Calculated properties

r²SCAN+rVV10 on a learned potential's paths gives V$_{Ag}$ migration in BaTbAgTe$_{3}$ in Cmcm, #63 (ion charge: 1, path: the easiest that leads in all three directions) a 3D migration barrier of 2.02 eV.